Relaxed structures from a DFT study of Zr substituting for Al at the Σ5 (310)[001] symmetric tilt grain boundary in θ-CuAl2

They can include metastable forms and reference structures, such as a clean host or a free molecule. Learned potentials proposed many of the starting structures, and made any amorphous part.

A periodic cell (111 Al, 56 Cu and 1 Zr atoms), relaxed in r2SCAN with the first 28 atoms held:
168
Lattice="9.5995 0 0 -2.3999 9.4891 0 0 0 26.7024" pbc="T T T"
Cu 1.197 1.057 0
Cu 3.603 1.057 0
Cu 5.996 1.057 0
Cu 8.403 1.057 0
Al 0 3.394 0
Al 4.8 3.394 0
Al 2.4 5.23 0
Al 7.2 5.23 0
Al 0 6.384 0
Al 4.8 6.384 0
Al 2.4 8.301 0
Al 7.2 8.301 0
Al 0 8.804 1.514
Al 4.8 8.804 1.514
Al 2.4 2.554 1.641
Al 7.2 2.554 1.641
Cu -1.173 4.744 1.987
Cu 1.174 4.744 1.987
Cu 3.627 4.744 1.987
Cu 5.973 4.744 1.987
Cu -1.173 4.744 24.716
Cu 1.174 4.744 24.716
Cu 3.627 4.744 24.716
Cu 5.973 4.744 24.716
Al 2.4 2.554 25.062
Al 7.2 2.554 25.062
Al 0 8.804 25.188
Al 4.8 8.804 25.188
Al -0.001 0.727 2.243
Al 4.801 0.725 2.241
Al 2.397 6.954 2.275
Al 7.201 6.951 2.271
Al -0.006 3.118 3.51
Al 4.794 3.123 3.506
Al -0.004 6.308 3.613
Al 4.8 6.313 3.606
Cu -1.202 8.568 3.791
Cu 1.191 8.575 3.796
Cu 3.601 8.571 3.794
Cu 5.994 8.567 3.789
Al 2.396 1.313 4.077
Al 7.194 1.31 4.07
Al 2.391 4.514 4.206
Al 7.2 4.52 4.214
Al 7.186 6.949 5.393
Al 2.384 6.955 5.366
Al -0.007 0.595 5.475
Al 4.79 0.61 5.471
Cu 1.187 2.843 5.729
Cu 5.994 2.845 5.7
Cu 8.385 2.83 5.716
Cu 3.587 2.854 5.709
Al -0.038 5.083 5.997
Al 4.807 5.084 5.984
Al -0.014 8.304 6.047
Al 4.789 8.306 6.043
Al 2.374 1.221 7.28
Al 7.183 1.23 7.286
Al 2.384 4.412 7.299
Al 7.181 4.426 7.324
Cu -1.225 6.689 7.636
Cu 1.163 6.672 7.586
Cu 3.596 6.673 7.571
Cu 5.974 6.684 7.634
Al -0.034 2.55 7.948
Al 4.788 2.551 7.923
Al 2.366 8.918 7.888
Al 7.169 8.925 7.908
Al 4.858 4.934 9.096
Al -0.107 4.955 9.101
Al -0.072 8.206 9.301
Al 4.803 8.185 9.309
Cu 3.547 0.976 9.509
Cu 5.994 0.951 9.509
Cu 1.161 0.973 9.566
Cu 8.369 0.95 9.565
Al 2.399 5.971 9.591
Al 2.365 3.184 9.731
Al 7.175 3.195 9.726
Al 7.162 6.414 9.866
Al 4.776 2.488 11.044
Zr 2.361 8.431 10.985
Al -0.043 2.551 11.116
Al 7.166 8.799 11.155
Cu 3.555 4.73 11.379
Cu 5.985 4.727 11.373
Cu 1.185 4.797 11.359
Cu 8.337 4.763 11.355
Al 4.832 6.933 11.734
Al -0.121 6.971 11.745
Al 2.373 0.628 11.844
Al 7.16 0.603 11.838
Al 4.769 1.086 13.32
Al 2.305 3.078 13.333
Al 7.225 3.067 13.332
Al 4.769 4.08 13.338
Al -0.047 1.157 13.374
Al -0.039 4.346 13.352
Al 2.371 6.094 13.364
Al 7.147 6.068 13.37
Cu -1.253 8.421 13.426
Cu 5.973 8.392 13.418
Cu 1.144 8.391 13.467
Cu 3.577 8.367 13.461
Al 7.166 0.64 14.911
Al 2.359 0.668 14.907
Al -0.065 6.906 15.063
Al 4.783 6.878 15.055
Cu 1.192 4.72 15.348
Cu 3.539 4.691 15.305
Cu 5.985 4.671 15.322
Cu 8.332 4.694 15.356
Al -0.031 2.51 15.625
Al 4.764 2.463 15.616
Al 2.361 8.729 15.669
Al 7.162 8.729 15.655
Al 2.373 6.32 16.886
Al 7.161 6.312 16.881
Al 2.369 3.16 16.976
Al 7.16 3.153 16.987
Cu 1.171 0.907 17.165
Cu 3.562 0.908 17.178
Cu 5.974 0.901 17.179
Cu 8.362 0.9 17.168
Al -0.032 8.167 17.476
Al 4.771 8.156 17.46
Al -0.034 4.963 17.58
Al 4.764 4.959 17.561
Al -0.022 2.53 18.744
Al 4.781 2.535 18.749
Al 2.372 8.861 18.839
Al 7.165 8.86 18.833
Cu -1.226 6.627 19.101
Cu 1.172 6.626 19.105
Cu 3.575 6.624 19.101
Cu 5.97 6.62 19.094
Al 2.376 1.178 19.424
Al 7.178 1.176 19.428
Al 2.381 4.387 19.362
Al 7.183 4.384 19.364
Al -0.021 5.054 20.714
Al 4.779 5.053 20.712
Al -0.015 8.267 20.658
Al 4.783 8.263 20.657
Cu 1.19 2.814 20.977
Cu 3.587 2.811 20.977
Cu 5.99 2.816 20.981
Cu 8.386 2.809 20.98
Al -0.007 0.578 21.242
Al 4.795 0.581 21.247
Al 2.383 6.918 21.335
Al 7.182 6.92 21.329
Al 2.397 4.483 22.491
Al 7.195 4.485 22.491
Al 2.39 1.294 22.63
Al 7.191 1.292 22.635
Cu 3.6 8.55 22.918
Cu -1.2 8.551 22.916
Cu 1.191 8.554 22.92
Cu 5.991 8.552 22.918
Al -0.001 6.297 23.086
Al 4.799 6.293 23.084
Al -0.005 3.111 23.192
Al 4.794 3.111 23.191
Al 2.397 6.943 24.435
Al 7.198 6.944 24.434
Al 0.002 0.719 24.457
Al 4.802 0.721 24.458

A periodic cell (111 Al, 56 Cu and 1 Zr atoms), relaxed in r2SCAN with the first 28 atoms held:
168
Lattice="9.5995 0 0 -2.3999 9.4891 0 0 0 26.7024" pbc="T T T"
Cu 1.197 1.057 0
Cu 3.603 1.057 0
Cu 5.996 1.057 0
Cu 8.403 1.057 0
Al 0 3.394 0
Al 4.8 3.394 0
Al 2.4 5.23 0
Al 7.2 5.23 0
Al 0 6.384 0
Al 4.8 6.384 0
Al 2.4 8.301 0
Al 7.2 8.301 0
Al 0 8.804 1.514
Al 4.8 8.804 1.514
Al 2.4 2.554 1.641
Al 7.2 2.554 1.641
Cu -1.173 4.744 1.987
Cu 1.174 4.744 1.987
Cu 3.627 4.744 1.987
Cu 5.973 4.744 1.987
Cu -1.173 4.744 24.716
Cu 1.174 4.744 24.716
Cu 3.627 4.744 24.716
Cu 5.973 4.744 24.716
Al 2.4 2.554 25.062
Al 7.2 2.554 25.062
Al 0 8.804 25.188
Al 4.8 8.804 25.188
Al 0 0.735 2.237
Al 4.8 0.735 2.238
Al 2.401 6.947 2.266
Al 7.2 6.945 2.267
Al -0.002 3.112 3.507
Al 4.797 3.114 3.511
Al -0.002 6.308 3.603
Al 4.799 6.31 3.6
Cu -1.197 8.567 3.774
Cu 1.195 8.567 3.774
Cu 3.601 8.566 3.772
Cu 5.994 8.566 3.772
Al 2.401 1.307 4.063
Al 7.2 1.305 4.066
Al 2.399 4.488 4.204
Al 7.199 4.49 4.207
Al 2.389 6.939 5.342
Al 7.192 6.945 5.343
Al -0.004 0.597 5.441
Al 4.795 0.594 5.447
Cu 1.194 2.825 5.714
Cu 3.593 2.825 5.725
Cu 5.997 2.827 5.723
Cu 8.396 2.824 5.717
Al -0.01 5.077 5.964
Al 4.789 5.075 5.973
Al -0.007 8.298 6.029
Al 4.789 8.306 6.016
Al 2.387 1.195 7.283
Al 7.193 1.195 7.287
Al 2.374 4.429 7.293
Al 7.201 4.422 7.3
Cu -1.213 6.664 7.567
Cu 1.185 6.663 7.568
Cu 3.586 6.679 7.555
Cu 5.983 6.678 7.556
Al 2.388 8.896 7.869
Al 7.182 8.893 7.865
Al -0.009 2.543 7.957
Al 4.79 2.525 7.954
Al 4.79 5.008 9.014
Al -0.01 5.003 9.087
Al -0.021 8.169 9.239
Al 4.785 8.162 9.259
Cu 3.567 0.912 9.547
Cu 5.997 0.909 9.546
Cu 8.391 0.912 9.549
Cu 1.179 0.915 9.554
Al 2.347 3.175 9.659
Al 7.221 3.173 9.66
Al 2.361 6.412 9.759
Al 7.204 6.39 9.752
Al 4.786 2.534 10.972
Al -0.016 2.54 11.129
Al 7.167 8.716 11.088
Al 2.384 8.764 11.103
Cu 3.55 4.783 11.162
Cu 6.025 4.772 11.196
Cu 1.227 4.735 11.332
Cu 8.359 4.742 11.305
Al 0.002 6.943 11.664
Al 4.766 6.912 11.722
Al 2.345 0.592 11.804
Al 7.208 0.603 11.796
Al 7.383 3.047 13.29
Al -0.028 1.115 13.356
Al 4.76 1.229 13.355
Al 2.115 3.002 13.417
Zr 4.74 4.098 13.354
Al -0.035 4.553 13.354
Al 7.117 6.019 13.353
Al 2.406 6.054 13.353
Cu -1.243 8.345 13.352
Cu 1.18 8.432 13.355
Cu 5.982 8.391 13.354
Cu 3.565 8.468 13.354
Al 2.336 0.571 14.915
Al 7.2 0.619 14.899
Al -0.021 6.939 15.043
Al 4.751 6.912 14.984
Cu 1.19 4.739 15.392
Cu 8.321 4.734 15.386
Cu 3.516 4.782 15.529
Cu 5.991 4.774 15.525
Al -0.037 2.54 15.581
Al 7.155 8.719 15.618
Al 2.377 8.766 15.606
Al 4.761 2.535 15.737
Al 2.336 6.406 16.95
Al 2.324 3.173 17.05
Al 7.196 3.172 17.047
Al 7.182 6.391 16.953
Cu 1.161 0.912 17.154
Cu 3.552 0.911 17.163
Cu 5.982 0.907 17.157
Cu 8.373 0.911 17.155
Al 4.772 8.161 17.445
Al -0.033 8.171 17.471
Al -0.042 5 17.621
Al 4.756 5.002 17.694
Al -0.025 2.542 18.748
Al 4.779 2.52 18.751
Al 2.371 8.894 18.839
Al 7.164 8.89 18.841
Cu -1.23 6.663 19.138
Cu 1.168 6.66 19.14
Cu 3.568 6.678 19.149
Cu 5.966 6.675 19.15
Al 2.371 1.192 19.422
Al 7.178 1.192 19.42
Al 2.362 4.427 19.41
Al 7.189 4.422 19.405
Al -0.026 5.074 20.741
Al 4.774 5.072 20.732
Al -0.016 8.297 20.675
Al 4.779 8.303 20.689
Cu 1.184 2.825 20.988
Cu 3.582 2.821 20.978
Cu 5.987 2.826 20.983
Cu 8.385 2.821 20.988
Al -0.01 0.595 21.262
Al 4.791 0.593 21.257
Al 2.377 6.939 21.364
Al 7.182 6.944 21.361
Al 2.394 4.489 22.498
Al 7.194 4.491 22.496
Al 2.389 1.304 22.639
Al 7.188 1.301 22.638
Cu -1.2 8.564 22.927
Cu 1.191 8.569 22.931
Cu 3.597 8.563 22.932
Cu 5.99 8.565 22.933
Al -0.001 6.309 23.101
Al 4.798 6.309 23.101
Al -0.007 3.115 23.196
Al 4.793 3.116 23.192
Al 2.395 6.944 24.437
Al 7.197 6.945 24.437
Al 0.001 0.732 24.465
Al 4.802 0.735 24.464

A slab (111 Al, 56 Cu and 1 Zr atoms), relaxed in r2SCAN with the first 28 atoms held:
168
Lattice="9.5995 0 0 -2.3999 9.4891 0 0 0 38.23" pbc="T T F"
Cu -1.171 4.779 16.171
Cu 1.175 4.779 16.171
Cu 3.628 4.779 16.171
Cu 5.974 4.779 16.171
Al 2.402 2.585 16.505
Al 7.201 2.585 16.505
Al 0.002 8.845 16.641
Al 4.801 8.845 16.641
Al 0.002 6.408 18.136
Al 4.801 6.408 18.136
Cu 1.198 1.093 18.152
Cu 3.605 1.093 18.152
Cu 5.998 1.093 18.152
Cu 8.405 1.093 18.152
Al 0.002 3.423 18.158
Al 4.801 3.423 18.158
Al 2.402 5.254 18.166
Al 7.201 5.254 18.166
Al 2.402 8.339 18.163
Al 7.201 8.339 18.163
Al 0.002 8.835 19.67
Al 4.801 8.835 19.67
Al 2.402 2.576 19.808
Al 7.201 2.576 19.808
Cu -1.171 4.767 20.154
Cu 1.176 4.767 20.154
Cu 3.628 4.767 20.154
Cu 5.975 4.767 20.154
Al 7.197 2.498 6.005
Al 5.05 6.864 6.548
Al 4.532 9.413 6.487
Al -0.25 6.847 6.576
Al 0.26 9.376 6.611
Cu 5.996 4.62 6.77
Cu 8.372 4.632 6.759
Cu 1.213 4.899 6.821
Cu 3.578 4.9 6.812
Al 7.214 8.743 7.057
Al 4.728 2.613 7.181
Al 0.068 2.675 7.206
Zr 2.401 7.412 7.806
Al 2.408 3.252 8.322
Al 7.189 6.281 8.318
Cu 1.209 0.963 8.547
Cu 8.389 0.978 8.533
Cu 3.618 0.922 8.602
Cu 5.991 0.923 8.601
Al 7.17 3.252 8.602
Al 0.08 5.144 8.976
Al 4.699 5.165 8.96
Al -0.091 8.223 9.02
Al 4.896 8.221 8.975
Al 0.003 2.612 10.136
Al 4.788 2.62 10.149
Al 7.191 8.939 10.261
Al 2.408 8.967 10.334
Cu 1.217 6.724 10.52
Cu 3.586 6.735 10.518
Cu -1.205 6.683 10.587
Cu 6.003 6.688 10.587
Al 2.403 4.477 10.729
Al 2.394 1.241 10.834
Al 7.202 1.252 10.85
Al 7.197 4.495 10.874
Al 0.033 5.135 12.141
Al 4.764 5.146 12.147
Al 0.006 8.332 12.119
Al 4.796 8.331 12.118
Cu 1.202 2.882 12.375
Cu 3.592 2.893 12.383
Cu 5.994 2.888 12.415
Cu 8.404 2.876 12.406
Al 0 0.629 12.654
Al 4.798 0.657 12.722
Al 2.404 6.993 12.77
Al 7.204 6.974 12.802
Al 2.395 4.546 13.927
Al 7.2 4.532 13.95
Al 2.397 1.353 14.052
Al 7.198 1.354 14.066
Cu -1.196 8.61 14.364
Cu 1.197 8.606 14.38
Cu 3.604 8.605 14.381
Cu 5.998 8.61 14.362
Al 0.003 6.343 14.545
Al 4.802 6.344 14.544
Al 0.006 3.154 14.623
Al 4.795 3.164 14.621
Al -0.001 0.775 15.912
Al 4.797 0.775 15.912
Al 2.398 6.985 15.898
Al 7.202 6.984 15.887
Al 4.8 0.746 20.408
Al 0.001 0.752 20.407
Al 2.401 6.972 20.435
Al 7.202 6.97 20.434
Al 0.005 3.142 21.68
Al 4.807 3.139 21.677
Al 0.003 6.321 21.795
Al 4.801 6.322 21.79
Cu -1.193 8.581 21.954
Cu 1.2 8.58 21.958
Cu 3.608 8.582 21.954
Cu 6 8.582 21.956
Al 2.404 1.326 22.243
Al 7.205 1.329 22.243
Al 2.402 4.532 22.382
Al 7.202 4.532 22.381
Al 0.006 0.617 23.631
Al 4.806 0.617 23.631
Al 2.41 6.955 23.566
Al 7.21 6.956 23.565
Cu 1.208 2.86 23.893
Cu 3.605 2.863 23.891
Cu 6.008 2.861 23.894
Cu 8.404 2.863 23.894
Al 0.008 5.108 24.185
Al 4.807 5.109 24.182
Al 0.006 8.299 24.218
Al 4.805 8.3 24.217
Al 2.41 1.22 25.434
Al 7.21 1.221 25.435
Al 2.408 4.426 25.535
Al 7.208 4.426 25.536
Cu -1.188 6.676 25.814
Cu 1.21 6.676 25.811
Cu 3.612 6.676 25.813
Cu 6.009 6.676 25.809
Al 0.009 2.603 26.123
Al 4.809 2.603 26.123
Al 2.411 8.915 26.051
Al 7.21 8.915 26.052
Al 0.012 5.014 27.339
Al 4.812 5.014 27.339
Al 0.015 8.23 27.452
Al 4.815 8.23 27.452
Cu 1.216 0.978 27.672
Cu 3.608 0.979 27.671
Cu 6.016 0.979 27.673
Cu 8.408 0.979 27.671
Al 2.409 3.213 27.943
Al 7.208 3.213 27.944
Al 2.408 6.379 28.048
Al 7.208 6.378 28.047
Al 0.009 2.528 29.246
Al 4.808 2.528 29.247
Al 2.414 8.838 29.192
Al 7.213 8.838 29.192
Cu -1.185 4.75 29.588
Cu 1.205 4.749 29.587
Cu 3.614 4.75 29.589
Cu 6.005 4.75 29.588
Al 2.411 0.631 29.932
Al 7.21 0.632 29.933
Al 0.008 6.984 29.865
Al 4.809 6.984 29.866
Al 2.408 6.389 31.03
Al 7.208 6.388 31.032
Al 2.414 3.052 31.088
Al 7.214 3.053 31.088
Cu -1.201 8.521 31.422
Cu 1.219 8.521 31.421
Cu 3.598 8.522 31.422
Cu 6.019 8.521 31.422
Al 0.008 1.2 31.631
Al 4.805 1.2 31.632
Al 0.015 3.916 31.704
Al 4.815 3.916 31.704

A slab (112 Al and 56 Cu atoms), relaxed in r2SCAN with the first 28 atoms held:
168
Lattice="9.5995 0 0 -2.3999 9.4891 0 0 0 38.23" pbc="T T F"
Cu -1.171 4.779 16.171
Cu 1.175 4.779 16.171
Cu 3.628 4.779 16.171
Cu 5.974 4.779 16.171
Al 2.402 2.585 16.505
Al 7.201 2.585 16.505
Al 0.002 8.845 16.641
Al 4.801 8.845 16.641
Al 0.002 6.408 18.136
Al 4.801 6.408 18.136
Cu 1.198 1.093 18.152
Cu 3.605 1.093 18.152
Cu 5.998 1.093 18.152
Cu 8.405 1.093 18.152
Al 0.002 3.423 18.158
Al 4.801 3.423 18.158
Al 2.402 5.254 18.166
Al 7.201 5.254 18.166
Al 2.402 8.339 18.163
Al 7.201 8.339 18.163
Al 0.002 8.835 19.67
Al 4.801 8.835 19.67
Al 2.402 2.576 19.808
Al 7.201 2.576 19.808
Cu -1.171 4.767 20.154
Cu 1.176 4.767 20.154
Cu 3.628 4.767 20.154
Cu 5.975 4.767 20.154
Al 7.204 2.625 5.893
Al 7.152 0.052 6.454
Al 4.963 6.892 6.529
Al 2.669 0.06 6.564
Al -0.108 6.9 6.579
Cu 5.994 4.641 6.752
Cu 8.402 4.684 6.751
Cu 1.203 4.809 6.825
Cu 3.618 4.796 6.821
Al 4.736 2.52 7.087
Al 7.29 8.79 7.095
Al 0.05 2.622 7.192
Al 7.189 6.332 8.257
Al 2.415 6.434 8.255
Al 2.422 3.224 8.357
Cu 1.231 0.977 8.6
Cu 3.633 0.973 8.642
Cu 6.03 0.963 8.596
Cu 8.407 0.965 8.594
Al 7.187 3.259 8.57
Al 4.826 8.232 8.925
Al -0.02 5.029 9.031
Al 4.832 5.029 9.026
Al 0.017 8.251 8.968
Al 0.006 2.564 10.18
Al 4.821 2.575 10.18
Al 2.428 8.949 10.273
Al 7.216 8.947 10.287
Cu -1.192 6.706 10.532
Cu 1.218 6.694 10.514
Cu 3.608 6.703 10.505
Cu 6.012 6.71 10.543
Al 2.413 4.45 10.75
Al 2.409 1.234 10.867
Al 7.216 1.246 10.866
Al 7.207 4.5 10.867
Al 0.024 5.14 12.146
Al 4.792 5.132 12.14
Al 0.012 8.327 12.098
Al 4.806 8.332 12.096
Cu 1.21 2.888 12.403
Cu 3.603 2.886 12.399
Cu 6.007 2.878 12.426
Cu 8.408 2.884 12.423
Al 0.006 0.643 12.694
Al 4.806 0.636 12.696
Al 2.412 6.983 12.757
Al 7.213 6.974 12.771
Al 2.401 4.546 13.938
Al 7.201 4.544 13.951
Al 2.405 1.348 14.066
Al 7.205 1.343 14.074
Cu -1.194 8.601 14.366
Cu 1.2 8.597 14.366
Cu 3.608 8.594 14.363
Cu 6.002 8.598 14.363
Al 0.003 6.342 14.547
Al 4.804 6.336 14.539
Al 0.007 3.153 14.633
Al 4.802 3.153 14.634
Al -0.003 0.766 15.91
Al 4.797 0.767 15.906
Al 2.401 6.986 15.895
Al 7.202 6.984 15.89
Al 0.001 0.749 20.407
Al 4.801 0.747 20.407
Al 2.402 6.972 20.434
Al 7.2 6.971 20.434
Al 0.005 3.14 21.677
Al 4.807 3.139 21.676
Al 0.003 6.321 21.792
Al 4.802 6.321 21.792
Cu -1.193 8.58 21.954
Cu 1.199 8.58 21.957
Cu 3.607 8.581 21.954
Cu 6 8.581 21.957
Al 2.404 1.326 22.244
Al 7.204 1.327 22.244
Al 2.403 4.533 22.382
Al 7.202 4.531 22.381
Al 0.006 0.617 23.63
Al 4.806 0.616 23.631
Al 2.41 6.956 23.566
Al 7.208 6.955 23.565
Cu 1.208 2.861 23.892
Cu 3.605 2.863 23.891
Cu 6.008 2.861 23.893
Cu 8.404 2.863 23.893
Al 0.007 5.109 24.183
Al 4.807 5.11 24.183
Al 0.005 8.3 24.218
Al 4.804 8.299 24.217
Al 2.41 1.221 25.434
Al 7.21 1.22 25.434
Al 2.409 4.427 25.534
Al 7.208 4.426 25.535
Cu -1.188 6.677 25.814
Cu 1.209 6.676 25.81
Cu 3.612 6.676 25.813
Cu 6.009 6.676 25.809
Al 0.01 2.604 26.123
Al 4.808 2.605 26.123
Al 2.411 8.915 26.052
Al 7.21 8.916 26.051
Al 0.012 5.014 27.339
Al 4.812 5.015 27.339
Al 0.015 8.231 27.452
Al 4.814 8.231 27.452
Cu 1.217 0.98 27.671
Cu 3.609 0.98 27.671
Cu 6.017 0.98 27.672
Cu 8.408 0.98 27.671
Al 2.41 3.214 27.942
Al 7.209 3.214 27.943
Al 2.409 6.378 28.046
Al 7.208 6.378 28.047
Al 0.01 2.53 29.245
Al 4.809 2.529 29.245
Al 2.415 8.838 29.19
Al 7.215 8.838 29.191
Cu -1.185 4.75 29.589
Cu 1.206 4.75 29.587
Cu 3.615 4.75 29.59
Cu 6.006 4.75 29.588
Al 2.412 0.633 29.932
Al 7.212 0.632 29.932
Al 0.009 6.985 29.865
Al 4.809 6.985 29.865
Al 2.409 6.39 31.029
Al 7.209 6.389 31.03
Al 2.414 3.053 31.089
Al 7.215 3.052 31.088
Cu -1.2 8.523 31.421
Cu 1.221 8.522 31.419
Cu 3.6 8.522 31.42
Cu 6.021 8.522 31.42
Al 0.009 1.201 31.63
Al 4.81 1.2 31.63
Al 0.016 3.917 31.705
Al 4.816 3.915 31.703

A slab (111 Al, 56 Cu and 1 Zr atoms), relaxed in r2SCAN with the first 28 atoms held:
168
Lattice="9.5995 0 0 -2.3999 9.4891 0 0 0 38.23" pbc="T T F"
Cu -1.171 4.779 16.171
Cu 1.175 4.779 16.171
Cu 3.628 4.779 16.171
Cu 5.974 4.779 16.171
Al 2.402 2.585 16.505
Al 7.201 2.585 16.505
Al 0.002 8.845 16.641
Al 4.801 8.845 16.641
Al 0.002 6.408 18.136
Al 4.801 6.408 18.136
Cu 1.198 1.093 18.152
Cu 3.605 1.093 18.152
Cu 5.998 1.093 18.152
Cu 8.405 1.093 18.152
Al 0.002 3.423 18.158
Al 4.801 3.423 18.158
Al 2.402 5.254 18.166
Al 7.201 5.254 18.166
Al 2.402 8.339 18.163
Al 7.201 8.339 18.163
Al 0.002 8.835 19.67
Al 4.801 8.835 19.67
Al 2.402 2.576 19.808
Al 7.201 2.576 19.808
Cu -1.171 4.767 20.154
Cu 1.176 4.767 20.154
Cu 3.628 4.767 20.154
Cu 5.975 4.767 20.154
Al 2.407 2.636 5.923
Al 2.676 0.014 6.496
Al -0.211 6.919 6.522
Al 5.026 6.812 6.562
Al 4.547 9.343 6.61
Cu 1.228 4.838 6.686
Cu 3.591 4.777 6.733
Cu 8.393 4.728 6.843
Cu 6.014 4.657 6.87
Al 7.214 8.769 7.042
Al 4.793 2.583 7.188
Al 0.023 2.697 7.222
Zr 2.415 7.374 7.821
Al 7.21 6.327 8.319
Al 7.196 3.127 8.36
Cu 8.411 0.941 8.536
Al 2.422 3.325 8.544
Cu 3.61 0.926 8.645
Cu 5.977 0.879 8.591
Cu 1.226 0.997 8.559
Al 0.208 5.228 8.915
Al 4.633 5.18 8.962
Al -0.078 8.231 8.973
Al 4.904 8.195 9.016
Al 4.802 2.622 10.149
Al 0.009 2.662 10.121
Al 7.216 8.924 10.255
Al 2.411 8.969 10.35
Cu 1.22 6.759 10.547
Cu -1.194 6.665 10.566
Cu 3.599 6.748 10.561
Cu 6.025 6.651 10.581
Al 7.212 4.417 10.725
Al 7.217 1.256 10.817
Al 2.399 1.253 10.862
Al 2.41 4.54 10.851
Al 0.005 5.138 12.143
Al 0 8.335 12.121
Al 4.815 8.337 12.117
Al 4.804 5.139 12.154
Cu 1.204 2.886 12.393
Cu 3.602 2.897 12.411
Cu 6.006 2.885 12.386
Cu 8.408 2.881 12.377
Al 0.007 0.628 12.65
Al 4.8 0.666 12.731
Al 2.408 7 12.788
Al 7.212 6.971 12.797
Al 7.203 4.528 13.938
Al 2.399 4.551 13.938
Al 2.398 1.355 14.062
Al 7.206 1.359 14.056
Cu -1.193 8.609 14.362
Cu 1.201 8.61 14.383
Cu 3.607 8.614 14.386
Cu 6 8.61 14.36
Al 0.003 6.343 14.546
Al 4.803 6.348 14.55
Al 0.004 3.157 14.617
Al 4.805 3.164 14.62
Al 0.001 0.776 15.908
Al 4.798 0.779 15.915
Al 2.401 6.985 15.897
Al 7.204 6.986 15.89
Al 0.001 0.747 20.405
Al 4.8 0.749 20.409
Al 2.401 6.971 20.435
Al 7.202 6.971 20.435
Al 0.005 3.139 21.677
Al 4.805 3.141 21.678
Al 0.003 6.321 21.794
Al 4.802 6.321 21.79
Cu -1.194 8.581 21.955
Cu 1.199 8.58 21.957
Cu 3.607 8.581 21.954
Cu 5.999 8.581 21.957
Al 2.405 1.327 22.243
Al 7.202 1.327 22.242
Al 2.4 4.531 22.381
Al 7.201 4.532 22.381
Al 0.006 0.616 23.632
Al 4.805 0.617 23.63
Al 2.409 6.954 23.565
Al 7.209 6.955 23.565
Cu 1.207 2.859 23.893
Cu 3.604 2.863 23.892
Cu 6.008 2.86 23.894
Cu 8.403 2.863 23.891
Al 0.007 5.108 24.184
Al 4.806 5.109 24.182
Al 0.004 8.298 24.217
Al 4.804 8.298 24.217
Al 2.409 1.219 25.433
Al 7.21 1.22 25.433
Al 2.407 4.425 25.535
Al 7.208 4.425 25.535
Cu -1.189 6.675 25.813
Cu 1.209 6.675 25.809
Cu 3.611 6.675 25.813
Cu 6.008 6.674 25.809
Al 2.41 8.914 26.05
Al 0.008 2.602 26.123
Al 4.808 2.602 26.123
Al 7.21 8.914 26.052
Al 0.011 5.013 27.338
Al 4.811 5.012 27.338
Al 0.014 8.229 27.451
Al 4.814 8.229 27.451
Cu 1.216 0.977 27.672
Cu 3.607 0.978 27.67
Cu 6.016 0.978 27.671
Cu 8.407 0.978 27.67
Al 2.408 3.212 27.943
Al 7.208 3.212 27.943
Al 2.408 6.378 28.047
Al 7.207 6.377 28.046
Al 0.008 2.527 29.246
Al 4.808 2.527 29.246
Al 2.414 8.837 29.192
Al 7.213 8.836 29.191
Cu -1.186 4.749 29.588
Cu 1.205 4.748 29.588
Cu 3.613 4.748 29.588
Cu 6.004 4.749 29.586
Al 2.411 0.63 29.931
Al 7.21 0.631 29.932
Al 0.008 6.983 29.865
Al 4.807 6.983 29.865
Al 2.408 6.388 31.03
Al 7.207 6.387 31.03
Al 2.414 3.05 31.087
Al 7.212 3.052 31.087
Cu -1.202 8.52 31.421
Cu 1.219 8.52 31.42
Cu 3.598 8.521 31.421
Cu 6.019 8.52 31.42
Al 0.006 1.198 31.63
Al 4.804 1.199 31.631
Al 0.015 3.913 31.703
Al 4.814 3.916 31.704
